Computed values

## ScFe₁₀Si₂ (No. 71)
DFT (PBE) results
magnetization M: 1.54 μB/atom

## CuTlF₄ (No. 166)
revTPSS results
magnetization M: 0.08 μB/atom

## Co3Al (P-3m1), -3% uniaxial strain along [11-20]
DFT (PBE) results
magnetization M: 0.00 μB/atom

## K₂FeV₂O₇ (No. 113)
PBE+U results
magnetization M: 0.33 μB/atom